[GGA-PBEsol] orthorhombic VTiO₄ (C222₁), (110) surface, 9.2 Å thick layer: computed energy gap = 0.0 eV
[r²SCAN] MgPt7 (Fm-3m), Pd substituting for Pt (next to 12 Pt), 1 in 28: lattice parameter a = 7.865 angstrom, average distance from the dopant site to its 12 nearest neighbors = 2.780 angstrom, per-atom volume change ΔV/V0 = -0.093 %
[CAM-B3LYP] trigonal HgCdBeS₃ (P3m1), neutral antisite S on the Hg sublattice, supercell of 24 atoms (remark: doubtful): computed largest Eg near the Fermi energy = 3.643 eV
[HISS] strontium hydride iodide, Se incorporated on the I sublattice in a sheet, substituted fraction x = 1/8 (remark: doubtful): electron affinity = 5.3 eV
[r²SCAN] tetragonal Pd₄Mn (I4/m), (110) surface, 4.3 Å thick layer (remark: not the ground state): nearest-neighbor distance averaged over all atoms = 2.651 angstrom, slab thickness between the outermost nuclei = 3.116 angstrom, smallest interatomic separation = 2.649 angstrom
[SevenNet-0 (machine-learned potential)] hexagonal Ag₃PtNiY₃ (P6̄2c): S-wave velocity of the polycrystalline material = 1.545 km/s, θD from the mean sound velocity = 186.7 K
[r2SCAN+D3(BJ)] tetragonal Zn₃NbTi₂ (P4/mmm), (110) surface, 7.9 Å thick layer: density of electronic states g(E) within roughly 0.2 eV on either side of the Fermi level = 1.046 states/eV per atom
[r²SCAN] tetragonal Bi₃Ba₇O₂ (I4/mmm): lattice parameter a = 5.379 angstrom, unit-cell parameter c = 29.49 angstrom
[MACE-MPA-0 (machine-learned potential)] tetragonal Pt₅YMg₄ (P4/mmm): mean atomic volume = 17 A^3/atom
[PBEsol+SOC] α-copper(I) gallium oxide, Zr incorporated on the Cu sublattice, x_Zr = 25% (remark: doubtful: the moment doesn't fit the electron count, so bands are partly filled on this k-mesh): net spin magnetic moment per cell = 1.119 μB, largest single-site spin moment (m_max) = 0.469 μB, maximum absolute m_orb over all atomic sites = 0.054 μB
[DD-PBE0] tetragonal Ba₂OTe (P4/nmm), Br incorporated on the O sublattice, substituted fraction x = 1/8: computed largest Eg near the Fermi energy = 2.128 eV, net spin magnetic moment per cell = 1 μB, largest single-site spin moment (m_max) = 0.013 μB [experiment: undoped Ba2OTe (P4/nmm): optical gap 3.0 eV (approximate value)]
[r²SCAN] tetragonal SnNi₂U₂ (P4/mbm): mean atomic volume = 19 A^3/atom
[LDA] trigonal Ag₃CoC₆N₆ (P3̄1m), neutral antisite N on the C sublattice, supercell size: 32 atoms, reference: pure elements (remark: doubtful: it includes the strain energy of another functional's geometry): formation energy = 0.3 eV
[rSCAN] tetragonal TiZr₃Hf₃N₇ (I4mm): density of electronic states g(E) within roughly 0.4 eV on either side of the Fermi level = 0.335 states/eV per atom
[r²SCAN] tetragonal La₅PSe₄ (I4/mmm), neutral missing La atom (next to 1 P and 5 Se), supercell size: 30 atoms, reference: pure elements: formation energy = 2.7 eV
[r²SCAN] tetragonal NiPt₂Hf (P4/mmm), Sc incorporated on the Hf sublattice, substituted fraction x = 1/8 (remark: doubtful): density of electronic states g(E) within roughly 0.4 eV on either side of the Fermi level = 0.238 states/eV per atom
[GGA-PBEsol] monoclinic Zr₂MnIn₂S₆ (C2/m), (010) surface, 16.3 Å thick layer (remark: not the ground state): surface energy per unit area = 0.8 J/m^2
[HISS] monoclinic Hg₂Rb₄O (C2/m), (110) surface, 8.2 Å thick layer: density of electronic states g(E) within roughly 0.2 eV on either side of the Fermi level = 0.433 states/eV per atom
[HSE] CuCr4AlSe8 (F-43m), I substituting for Se (next to 3 Cr and 1 Cu), 12.5% I: computed largest Eg near the Fermi energy = 0.685 eV, computed energy of the lowest unoccupied state relative to the highest occupied state = 0.000 eV, net spin magnetic moment per cell = 13 μB, largest single-site spin moment (m_max) = 3.441 μB
[HSE] monoclinic ordered ZnSe₀.₅Te₀.₅ (Cm): computed largest Eg near the Fermi energy = 2.078 eV, computed energy of the lowest unoccupied state relative to the highest occupied state = 2.078 eV [experiment: ZnSe0.5Te0.5 (alloy, F-43m): band gap 2.12 eV]
[r2SCAN+D3(BJ)] trigonal Os₂SrO₆ (P3̄1m): mean atomic volume = 14 A^3/atom
[r²SCAN] triclinic Pd₈PtAs₂ (P1̄), neutral antisite As on the Pd sublattice (next to 3 As, 8 Pd and 1 Pt), supercell of 33 atoms: mean outward relaxation of the nearest neighbours around the defect = 0.020 angstrom, maximum host-atom displacement = 0.271 angstrom
[r2SCAN+SOC] L21 AlRu₂Nb, Ga incorporated on the Al sublattice, substituted fraction x = 1/8: density of electronic states g(E) within roughly 0.4 eV on either side of the Fermi level = 0.070 states/eV per atom
[r²SCAN] GaAl5P4As2 (Cm), neutral Ga-on-As antisite (next to 2 Al and 2 Ga), 36-atom cell, from the pure elements (remark: doubtful): formation energy = 3.0 eV
[r2SCAN+D3(BJ)+SOC] tetragonal ordered Cs₀.₇₅Rb₀.₂₅Br (I4/mmm), Na incorporated on the Rb sublattice, substituted fraction x = 1/5: substitution energy E_sub = 0.9 eV
[GGA-PBEsol] cubic OsLaRb₂O₆ (Fm3̄m), (110) surface, 6.0 Å thick layer: density of electronic states g(E) within roughly 0.2 eV on either side of the Fermi level = 0.442 states/eV per atom
[HSE03] monoclinic WLuO₄ (P2/c), (010) surface, 11.0 Å thick layer (remark: doubtful): electron affinity = 3.4 eV
[GGA-PBEsol] Ag7Al (I4/mmm), (100) surface, 10.1 Å film: workfunction = 4.4 eV
[HISS] Nb6Cu7 (R-3m): computed energy gap = 0.0 eV
[r2SCAN+SOC] Pd5Cu3 (Cmmm): density of electronic states g(E) within roughly 0.4 eV on either side of the Fermi level = 0.850 states/eV per atom
[optB88-vdW] tetragonal Ga₃Zn₄Ba₂Si (P4̄m2), neutral missing Ga atom (5-fold site), supercell of 30 atoms: density of electronic states g(E) within roughly 0.4 eV on either side of the Fermi level = 0.448 states/eV per atom
[HSE] tetragonal Ag₅La₄Ca (P4/mmm), (110) surface, 5.2 Å thick layer: workfunction = 2.7 eV